First-principles data

compound	symmetry	system	functional	remark	result
BaSn2O3	Pca21, orthorhombic	P substitutional on O (site 2 of 3), 1 of 12 replaced	PBEsol	-	theoretical largest energy gap near the Fermi level 0.850 eV; theoretical HOMO-LUMO gap 0.000 eV
CsLaPbF6	P3, trigonal	neutral La interstitial, 27-atom simulation cell	DSH	-	theoretical largest energy gap near the Fermi level 3.668 eV
K3GeSe3	C2/m, monoclinic	neutral Se vacancy (7-fold site), 28-atom simulation cell	HSE06	-	theoretical largest energy gap near the Fermi level 2.203 eV; theoretical HOMO-LUMO gap 2.203 eV
MgV2Cl6	C2/m, monoclinic	neutral vanadium vacancy, 27-atom simulation cell	HSE06+D3(BJ)	not the ground state	theoretical largest energy gap near the Fermi level 2.496 eV; theoretical HOMO-LUMO gap 0.441 eV; net magnetic moment of the simulation cell (spin only) 13 μB; highest spin moment of any atom 2.609 μB
BaCa2As2O8	R-3	-	DD-RSH-CAM	-	theoretical largest energy gap near the Fermi level 7.902 eV; theoretical HOMO-LUMO gap 7.902 eV
BeCu2SiTe4	I-42m, tetragonal	-	HSE06	-	theoretical largest energy gap near the Fermi level 0.854 eV; theoretical HOMO-LUMO gap 0.854 eV
SiC2N4	Pn-3m	Be substituting for C, 1 in 16	revPBE0	doubtful: the step to a band edge, which was taken from another method's bands, may not hold here	theoretical largest energy gap near the Fermi level 3.899 eV
Y2Sc4InN7	Imm2, orthorhombic	neutral N vacancy (site 2 of 7), 28-atom simulation cell	r²SCAN	-	theoretical largest energy gap near the Fermi level 0.579 eV; theoretical HOMO-LUMO gap 0.000 eV
AgSnInSe3	Cmcm, orthorhombic	-	PBEsol	-	theoretical largest energy gap near the Fermi level 0.355 eV; theoretical HOMO-LUMO gap 0.355 eV
SnSi2N4	Cc, monoclinic	-	HSE06	-	theoretical largest energy gap near the Fermi level 3.722 eV; theoretical HOMO-LUMO gap 3.722 eV
ScZn3InO6	R3m	Al substituting for Zn (site 3 of 3), 1 in 9	HSE06	-	theoretical largest energy gap near the Fermi level 3.073 eV; theoretical HOMO-LUMO gap 0.000 eV
MgIn2HfO6	R3	neutral Mg vacancy, 40-atom cell	HISS	-	theoretical largest energy gap near the Fermi level 3.277 eV; theoretical HOMO-LUMO gap 0.273 eV; net magnetic moment of the simulation cell (spin only) 2 μB; highest spin moment of any atom 0.436 μB